GGA-PBEsol run on NiCuTe in F-43m, neutral Te vacancy, 24-atom cell, from the pure elements finished: formation enthalpy = 3.49 eV
PET-OMat-S (machine-learned potential) run on Sn2CoZr6 in P-62m, hexagonal, neutral Co on the Sn site, relative to the pure elements, supercell of 27 atoms finished: formation enthalpy = 1.63 eV
vdW-DF2 run on Ca2Cu4ZnGe3 in P-4m2, neutral C interstitial, 30-atom cell, from the pure elements (remark: doubtful: it includes the strain energy of another functional's geometry) finished: formation enthalpy = 3.15 eV
r2SCAN meta-GGA run on AgAu2 in I4/mmm, tetragonal, neutral Ag monovacancy, in the silver-rich limit, using a cell of 27 atoms (remark: doubtful) finished: formation enthalpy = 0.70 eV
PET-OMat-S+D3(BJ) (machine-learned potential) run on Mg3HgS4 in Cmmm, neutral Hg vacancy, 32-atom cell, from the pure elements finished: formation enthalpy = 1.73 eV
HSE06 hybrid DFT run on CdGa2O4 in P-42m, neutral Cd vacancy, 28-atom cell, from the pure elements (remark: doubtful: it includes the strain energy of another functional's geometry) finished: formation enthalpy = 5.90 eV
HSE06 hybrid DFT run on Nb2Zr2CN in P4mm, tetragonal, neutral C on the N site, relative to the pure elements, supercell of 24 atoms (remark: doubtful: it includes the strain energy of another functional's geometry) finished: formation enthalpy = 0.76 eV
HSE06 hybrid DFT run on Y4Ni3Bi8 in P-4m2, neutral Ni vacancy (site 3 of 3), 30-atom cell, from the pure elements (remark: doubtful: it includes the strain energy of another functional's geometry) finished: formation enthalpy = 0.74 eV
r2SCAN+SOC run on Zr5Ge3N in P63/mcm, hexagonal, neutral N monovacancy, relative to the pure elements, supercell of 36 atoms (remark: doubtful: it includes the strain energy of another functional's geometry) finished: formation enthalpy = 3.25 eV
PET-OMat-S (machine-learned potential) run on Rh4MgGe6 in I-42m, tetragonal, neutral Rh monovacancy, relative to the pure elements, supercell of 33 atoms finished: formation enthalpy = 2.21 eV
r2SCAN+rVV10 run on Mg5NiO6 in C2/m, neutral Mg vacancy (site 1 of 3), 36-atom cell, from the pure elements (remark: doubtful: it includes the strain energy of another functional's geometry) finished: formation enthalpy = 6.75 eV
r2SCAN meta-GGA run on InK3Br4 in I4/mmm, tetragonal, neutral In monovacancy, relative to the pure elements, supercell of 32 atoms finished: formation enthalpy = 0.70 eV
OFR2 run on Pd2PtRu3Si3 in Pm, monoclinic, neutral Ru on the Si site (site 3 of 3), relative to the pure elements, supercell of 36 atoms (remark: doubtful: it includes the strain energy of another functional's geometry) finished: formation enthalpy = 2.85 eV
HSE06 hybrid DFT run on PtAl3 in Cmcm, neutral Al vacancy (12-fold site), 32-atom cell, Al-rich (remark: doubtful: it includes the strain energy of another functional's geometry) finished: formation enthalpy = 1.62 eV
AM05 run on Al3GaP2As2 in R3m, rhombohedral, neutral P monovacancy (next to 3 Al and 1 Ga), relative to the pure elements, supercell of 32 atoms (remark: doubtful: it includes the strain energy of another functional's geometry) finished: formation enthalpy = 3.85 eV
SOGGA run on GeAl2O4 in Ama2, neutral Ge vacancy, 42-atom cell, from the pure elements (remark: doubtful: it includes the strain energy of another functional's geometry) finished: formation enthalpy = 5.06 eV
PET-MAD-S 1.6 (machine-learned potential) run on CuPtBa2Sb2 in P-6m2, hexagonal, neutral C interstitial defect, relative to the pure elements, supercell of 24 atoms finished: formation enthalpy = 3.24 eV
r2SCAN meta-GGA run on AuBa2Te2F2 in P-4m2, tetragonal, neutral Ba monovacancy, relative to the pure elements, supercell of 28 atoms finished: formation enthalpy = 6.06 eV
r2SCAN meta-GGA run on Ga2FeZr6 in P-62m, hexagonal, neutral N interstitial defect, relative to the pure elements, supercell of 27 atoms finished: formation enthalpy = -2.92 eV
PET-OMat-S (machine-learned potential) run on Ni6HfSb in P4/mmm, tetragonal, neutral Ni monovacancy (next to 8 Ni and 4 Sb), relative to the pure elements, supercell of 32 atoms finished: formation enthalpy = 0.69 eV
HSE06 hybrid DFT run on ScY2N3 in Cmc21, orthorhombic, neutral Y monovacancy, relative to the pure elements, supercell of 36 atoms (remark: doubtful: it includes the strain energy of another functional's geometry) finished: formation enthalpy = 10.93 eV
DFT-LDA run on Ga5N2As3 in C2, monoclinic, neutral As monovacancy (site 1 of 2), relative to the pure elements, supercell of 30 atoms (remark: doubtful: it includes the strain energy of another functional's geometry) finished: formation enthalpy = 3.31 eV
r2SCAN meta-GGA run on ScY3La2Te6 in P-1, triclinic, neutral Sc on the Y site (site 2 of 2), relative to the pure elements, supercell of 36 atoms finished: formation enthalpy = 0.59 eV
HSE06 hybrid DFT run on Pd5Ag2Te in I4mm, neutral Ag-on-Pd antisite (12-fold site), 32-atom cell, from the pure elements (remark: doubtful: it includes the strain energy of another functional's geometry) finished: formation enthalpy = 0.46 eV
GGA-PBEsol run on InPdPtY in P63mc, hexagonal, neutral Pd monovacancy, relative to the pure elements, supercell of 32 atoms finished: formation enthalpy = 1.54 eV
r2SCAN+SOC run on Zr5Hf2C7 in R-3m, rhombohedral, neutral C monovacancy (site 3 of 4), relative to the pure elements, supercell of 42 atoms (remark: doubtful: it includes the strain energy of another functional's geometry) finished: formation enthalpy = 1.21 eV
optB88-vdW run on Y3Ru3Zn8 in C2/m, neutral Y vacancy (12-fold site), 28-atom cell, from the pure elements (remark: doubtful: it includes the strain energy of another functional's geometry) finished: formation enthalpy = 2.84 eV
HSE06 hybrid DFT run on Al7Ag in P4/mmm, tetragonal, neutral Al monovacancy (site 4 of 4), in the aluminum-rich limit, using a cell of 32 atoms (remark: doubtful: it includes the strain energy of another functional's geometry) finished: formation enthalpy = 0.56 eV
GGA-PBEsol run on Ag2Co2Ru5Nb3 in Pm, monoclinic, neutral Nb on the Co site (next to 1 Co, 4 Nb and 7 Ru), relative to the pure elements, supercell of 24 atoms finished: formation enthalpy = 0.90 eV
GGA-PBEsol run on PtRh9Ru2 in P4/mmm, tetragonal, neutral Rh monovacancy (site 4 of 4), relative to the pure elements, supercell of 48 atoms finished: formation enthalpy = 2.06 eV
DFT-LDA run on Ba2SrAu6 in P-31m, neutral Sr-on-Ba antisite, 27-atom cell, from the pure elements (remark: doubtful: it includes the strain energy of another functional's geometry) finished: formation enthalpy = 0.18 eV
r2SCAN+rVV10 run on LuH2Br, neutral Br monovacancy in a sheet, relative to the pure elements, supercell of 32 atoms finished: formation enthalpy = 4.05 eV